hybrid DFT (HSE06) gives NaNd2OsO6 in P21/c (remark: 4f levels left out) a theoretical electronic band gap of 2.65 eV.